Calculations on a sheet of tin niobium sulfide (Sn2NbS6) with DFT (r2SCAN) yield a mean distance to the nearest neighbour of 2.512 Å, a height between the outermost atoms of 2.986 Å, a lattice constant a of 3.571 Å, a lattice constant b of 19.38 Å and a mean distance from the Nb site to its 6 nearest neighbours of 2.497 Å. Calculations on the Mn-Pt-Sn compound MnPtSn (F-43m, cubic) (same cell size and shape as UPtSn) with DFT-PBEsol yield a mean distance to the nearest neighbour of 2.844 Å and a mean distance from the Mn site to its 4 nearest neighbours of 2.844 Å. With hybrid DFT (HSE06), we obtain for ordered Mg0.375Hg0.125Zn0.5Se (P3m1, trigonal) (under biaxial strain of -3% in the (0001) plane, other dimensions fixed) a mean distance to the nearest neighbour of 2.462 Å, a shortest distance from Zn to its first shell of neighbours of 2.431 Å and a longest distance from Zn to its first shell of neighbours of 2.455 Å. Calculations on the Mn-Ru-Pt-Pd compound MnRu8Pt2Pd (Amm2, orthorhombic) (same cell size and shape as MnFe8Pt2Pd) with DFT (r2SCAN) yield a mean distance to the nearest neighbour of 2.576 Å and a mean distance from the Ru site to its 12 nearest neighbours of 2.664 Å. Calculations on TiCoPtAl (Pmma) (+1.5% uniaxial strain along [010], other dimensions held) with DFT (r2SCAN) yield a mean distance to the nearest neighbour of 2.567 Å, a shortest distance from Pt to its first shell of neighbours of 2.586 Å and a longest distance from Pt to its first shell of neighbours of 2.873 Å. Calculations on titanium ruthenium antimonide (Ti3Ru4Sb) (R-3m, rhombohedral) (same cell size and shape as Sc3Ru4Sb) with DFT (r2SCAN) yield a mean distance to the nearest neighbour of 2.681 Å and a mean distance from the Ti site to its 8 nearest neighbours of 2.756 Å. With DFT (r2SCAN), we obtain for Hg2Mg3S4Se (R3m) (+4.5% shear strain between [11-20] and [0001]) a mean distance to the nearest neighbour of 2.486 Å, a shortest distance from Mg to its first shell of neighbours of 2.442 Å and a longest distance from Mg to its first shell of neighbours of 2.546 Å. Calculations on ordered MgTiIrIn0.5Al0.5 (P-4m2, tetragonal) (under biaxial strain of +1% in the (001) plane, other dimensions fixed) with hybrid DFT (HSE06) yield a mean distance to the nearest neighbour of 2.718 Å, a shortest distance from Ti to its first shell of neighbours of 2.689 Å and a longest distance from Ti to its first shell of neighbours of 3.179 Å. With DFT (r2SCAN), we obtain for SrCaMg2Zn2Ge4 (C222) (+2% uniaxial strain along [001], other dimensions held) a mean distance to the nearest neighbour of 2.748 Å, a shortest distance from Ca to its first shell of neighbours of 3.333 Å and a longest distance from Ca to its first shell of neighbours of 3.538 Å. Calculations on ordered PtS0.2Se0.8Te (P3m1, trigonal) (under biaxial strain of +1% in the (0001) plane, other dimensions fixed) with r2SCAN+D3(BJ) yield a mean distance to the nearest neighbour of 2.609 Å, a shortest distance from Se to its first shell of neighbours of 2.559 Å and a longest distance from Se to its first shell of neighbours of 2.593 Å. With DFT-PBEsol, we obtain for the Co-Zn compound CoZn (Pmmn, orthorhombic) (same cell size and shape as PdZn) a mean distance to the nearest neighbour of 2.464 Å and a mean distance from the Co site to its 12 nearest neighbours of 2.683 Å. Calculations on Na2AuBi3ZrS8 (C2/m, monoclinic) (same cell size and shape as Na2AgBi3ZrS8) with hybrid DFT (HSE06) yield a mean distance to the nearest neighbour of 2.702 Å and a mean distance from the Au site to its 6 nearest neighbours of 2.842 Å.